{"compound": "wurtzite aluminium nitride", "system": "Co on the Al site (Co_Al), spin-polarized, total moment 4 μB at charge state 0 and 3 μB at charge state -1", "method": "DD-r2SCAN", "remark": "such values missed their lab check", "vertical emission energy if radiative (electron capture at charge 0) [eV]": 3.44, "vertical photoionization energy (electron release from charge -1) [eV]": 4.85, "vertical emission energy if radiative (hole capture at charge -1) [eV]": 1.80, "vertical photoionization energy (hole release from charge 0) [eV]": 3.20}
{"compound": "wurtzite gallium mononitride", "system": "Si–vacancy defect pair (Si_Ga–V_Ga), spin-polarized, total moment 1 μB at charge state -1 and 0 μB at charge state -2", "method": "DD-r2SCAN", "remark": "such values missed their lab check", "vertical emission energy if radiative (electron capture at charge -1) [eV]": 0.84, "vertical photoionization energy (electron release from charge -2) [eV]": 2.13, "vertical emission energy if radiative (hole capture at charge -2) [eV]": 1.56, "vertical photoionization energy (hole release from charge -1) [eV]": 2.85}
{"compound": "rutile germanium(IV) oxide", "system": "Au on the Ge site (Au_Ge), total magnetization (μB): 0 for q = +1, 1 for q = 0, metastable minimum for q = 0", "method": "HISS", "remark": "such values missed their lab check", "vertical emission energy if radiative (electron capture at charge +1) [eV]": 1.30, "vertical photoionization energy (electron release from charge 0) [eV]": 3.82, "vertical emission energy if radiative (hole capture at charge 0) [eV]": 1.22, "vertical photoionization energy (hole release from charge +1) [eV]": 3.74}
{"compound": "low quartz (silicon(IV) oxide)", "system": "Zr–vacancy defect pair (Zr_Si–V_O), spin-polarized, total moment 0 μB at charge state 0 and 1 μB at charge state -1", "method": "DD-r2SCAN", "remark": "such values missed their lab check", "vertical emission energy if radiative (electron capture at charge 0) [eV]": 1.02, "vertical photoionization energy (electron release from charge -1) [eV]": 3.27, "vertical emission energy if radiative (hole capture at charge -1) [eV]": 7.31, "vertical photoionization energy (hole release from charge 0) [eV]": 9.56}
{"compound": "rutile titanium(IV) oxide", "space_group": "No. 136", "system": "Ir on the Ti site (Ir_Ti), spin-polarized, total moment 2 μB at charge state +3 and 3 μB at charge state +2", "method": "r2SCAN", "remark": "the spin is unsure; depends on the cell's size; such energies were too low in their lab check", "vertical emission energy if radiative (electron capture at charge +3) [eV]": 1.59}
{"compound": "4H-SiC", "space_group": "P63mc", "system": "B on C's site next to Mg on Si's site, on the hexagonal site of C and the hexagonal site of Si, net spin 0 μB at charge +3 and 1 μB at charge +2, in a metastable form at charge +2", "method": "r2SCAN", "remark": "it has rearranged away from the named sites; the same atoms are lower as another defect; one charge is never the lowest (negative U); one charge would lose its carrier to a band; such energies were too low in their lab check", "vertical emission energy if radiative (electron capture at charge +3) [eV]": 1.22, "vertical photoionization energy (hole release from charge +3) [eV]": 1.38}
{"compound": "hafnium(IV) oxide", "space_group": "No. 29", "system": "N on the O site (N_O), O site, CN = 3 (Hf), d_avg = 2.10 Å, M = 0 μB (q = +3), 1 μB (q = +2)", "method": "r2SCAN", "remark": "it has rearranged away from the named sites; such energies were too low in their lab check", "vertical emission energy if radiative (electron capture at charge +3) [eV]": 0.54, "vertical photoionization energy (hole release from charge +3) [eV]": 4.40}
{"compound": "diamond (carbon)", "system": "Cd substitutional (Cd_C), spin-polarized, total moment 3 μB at charge state +1 and 2 μB at charge state 0", "method": "HISS", "remark": "such values missed their lab check", "vertical emission energy if radiative (electron capture at charge +1) [eV]": 3.95, "vertical photoionization energy (electron release from charge 0) [eV]": 4.23, "vertical emission energy if radiative (hole capture at charge 0) [eV]": 1.79, "vertical photoionization energy (hole release from charge +1) [eV]": 2.07}
{"compound": "α-aluminum(III) oxide", "space_group": "No. 167", "system": "Nb on the Al site (Nb_Al), spin-polarized, total moment 1 μB at charge state +1 and 2 μB at charge state 0", "method": "HSE06", "remark": "such energies were too low in their lab check", "vertical emission energy if radiative (electron capture at charge +1) [eV]": 2.19, "vertical photoionization energy (electron release from charge 0) [eV]": 4.54, "vertical emission energy if radiative (hole capture at charge 0) [eV]": 3.57, "vertical photoionization energy (hole release from charge +1) [eV]": 5.93}
{"compound": "monoclinic gallium sesquioxide", "system": "Zn–H defect pair (Zn_Ga–H_i), Ga site, CN = 4 (O), d_avg = 1.84 Å, M = 1 μB (q = +1), 0 μB (q = 0)", "method": "r2SCAN", "remark": "such energies were too low in their lab check", "vertical emission energy if radiative (electron capture at charge +1) [eV]": 2.12}
{"compound": "hexagonal lanthanum sesquioxide", "space_group": "No. 164", "system": "C on the La site (C_La), spin-polarized, total moment 1 μB at charge state -4 and 0 μB at charge state -5", "method": "DD-r2SCAN", "remark": "the same atoms are lower as another defect; an unsure charge correction; the host also self-traps holes; such values missed their lab check", "vertical emission energy if radiative (hole capture at charge -5) [eV]": 3.87, "vertical photoionization energy (hole release from charge -4) [eV]": 5.93}
{"compound": "beta-trisilicon tetranitride", "system": "Ti–H defect pair (Ti_Si–H_i), spin-polarized, total moment 0 μB at charge state -1 and 1 μB at charge state -2", "method": "HISS", "remark": "such values missed their lab check", "vertical emission energy if radiative (electron capture at charge -1) [eV]": 1.01, "vertical photoionization energy (electron release from charge -2) [eV]": 2.69, "vertical emission energy if radiative (hole capture at charge -2) [eV]": 3.93, "vertical photoionization energy (hole release from charge -1) [eV]": 5.62}
{"compound": "monoclinic ZrO2", "space_group": "P21/c", "system": "Sn on Zr's site, net spin 1 μB at charge -1 and 0 μB at charge -2", "method": "HSE06", "remark": "one charge is never the lowest (negative U); the host also self-traps holes; such energies were too low in their lab check", "vertical emission energy if radiative (hole capture at charge -2) [eV]": 2.97, "vertical photoionization energy (hole release from charge -1) [eV]": 5.14}
{"compound": "c-elemental silicon", "system": "Zn–Cr defect pair (Zn_Si–Cr_i), spin-polarized, total moment 3 μB at charge state +1 and 4 μB at charge state 0", "method": "DD-r2SCAN", "remark": "such values missed their lab check", "vertical emission energy if radiative (electron capture at charge +1) [eV]": 0.64, "vertical photoionization energy (electron release from charge 0) [eV]": 0.82, "vertical emission energy if radiative (hole capture at charge 0) [eV]": 0.33, "vertical photoionization energy (hole release from charge +1) [eV]": 0.51}
{"compound": "antiferrodistortive strontium titanium trioxide", "system": "Ag on the Ti site (Ag_Ti), spin-polarized, total moment 1 μB at charge state -2 and 0 μB at charge state -3", "method": "HSE06", "remark": "depends on the cell's size; may include a distortion of the host itself; such energies were too low in their lab check", "vertical emission energy if radiative (electron capture at charge -2) [eV]": 0.16, "vertical photoionization energy (electron release from charge -3) [eV]": 2.27, "vertical emission energy if radiative (hole capture at charge -3) [eV]": 1.08, "vertical photoionization energy (hole release from charge -2) [eV]": 3.19}
{"compound": "zinc-blende GaP", "space_group": "F-43m", "system": "Rh on Ga's site, net spin 0 μB at charge +2 and 1 μB at charge +1", "method": "HISS", "remark": "such values missed their lab check", "vertical emission energy if radiative (electron capture at charge +2) [eV]": 2.25, "vertical photoionization energy (hole release from charge +2) [eV]": 0.30}
{"compound": "ordered Hf0.5Zr0.5O2", "space_group": "No. 7", "system": "N in an interstitial position (N_i), spin-polarized, total moment 0 μB at charge state -1 and 1 μB at charge state -2", "method": "HISS", "remark": "one charge is never the lowest (negative U); the host also self-traps holes; such values missed their lab check", "vertical emission energy if radiative (hole capture at charge -2) [eV]": 1.54}
{"compound": "cubic BAs", "space_group": "F-43m", "system": "vacancy of As, net spin 0 μB at charge +1 and 1 μB at charge 0", "method": "HISS", "remark": "the same atoms are lower as another defect; such values missed their lab check", "vertical emission energy if radiative (electron capture at charge +1) [eV]": 1.13, "vertical photoionization energy (electron release from charge 0) [eV]": 1.28, "vertical emission energy if radiative (hole capture at charge 0) [eV]": 0.87, "vertical photoionization energy (hole release from charge +1) [eV]": 1.02}
{"compound": "zinc-blende ZnSe", "space_group": "F-43m", "system": "Ti on Zn's site, net spin 1 μB at charge +1 and 2 μB at charge 0", "method": "r2SCAN", "remark": "such energies were too low in their lab check", "vertical emission energy if radiative (electron capture at charge +1) [eV]": 0.47, "vertical photoionization energy (electron release from charge 0) [eV]": 1.00, "vertical emission energy if radiative (hole capture at charge 0) [eV]": 0.87, "vertical photoionization energy (hole release from charge +1) [eV]": 1.41}
{"compound": "c-boron nitride", "system": "B vacancy (V_B), total magnetization (μB): 2 for q = +1, 3 for q = 0, metastable minimum for q = +1", "method": "r2SCAN", "remark": "may be a broken-symmetry spin state; one charge would lose its carrier to a band; such energies were too low in their lab check", "vertical emission energy if radiative (electron capture at charge +1) [eV]": 4.98}
{"compound": "indium gallium zinc oxide", "space_group": "No. 10", "system": "N–vacancy defect pair (N_O–V_Zn), ordered cation sublattice, O site of 3 In, 1 Zn neighbours (average 2.12 Å), on e⁻ capture the O site of 2 Ga, 2 Zn neighbours (average 1.99 Å), net spin 0 μB in the +3 state and 1 μB in the +2 state", "method": "HISS", "remark": "it has rearranged away from the named sites; the same atoms are lower as another defect; an unsure charge correction; such values missed their lab check", "vertical emission energy if radiative (electron capture at charge +3) [eV]": 0.07, "vertical photoionization energy (electron release from charge +2) [eV]": 3.49, "vertical emission energy if radiative (hole capture at charge +2) [eV]": 0.56, "vertical photoionization energy (hole release from charge +3) [eV]": 3.98}
{"compound": "zinc-blende cadmium(II) telluride", "system": "interstitial Te (Te_i), spin-polarized, total moment 0 μB at charge state +2 and 1 μB at charge state +1", "method": "HSE06", "remark": "the same atoms are lower as another defect; such energies were too low in their lab check", "vertical emission energy if radiative (electron capture at charge +2) [eV]": 0.10, "vertical photoionization energy (hole release from charge +2) [eV]": 1.41}
{"compound": "zinc-blende InP", "space_group": "F-43m", "system": "Ag on In's site, net spin 2 μB at charge 0 and 1 μB at charge -1", "method": "HSE06", "remark": "such energies were too low in their lab check", "vertical emission energy if radiative (electron capture at charge 0) [eV]": 0.89, "vertical photoionization energy (electron release from charge -1) [eV]": 1.12, "vertical emission energy if radiative (hole capture at charge -1) [eV]": 0.23, "vertical photoionization energy (hole release from charge 0) [eV]": 0.46}
{"compound": "hafnon (hafnium(IV) silicate)", "system": "Sn on the Hf site (Sn_Hf), spin-polarized, total moment 1 μB at charge state -1 and 0 μB at charge state -2", "method": "r2SCAN", "remark": "one charge is never the lowest (negative U); such energies were too low in their lab check", "vertical emission energy if radiative (electron capture at charge -1) [eV]": 0.44, "vertical photoionization energy (electron release from charge -2) [eV]": 2.86, "vertical emission energy if radiative (hole capture at charge -2) [eV]": 3.13, "vertical photoionization energy (hole release from charge -1) [eV]": 5.56}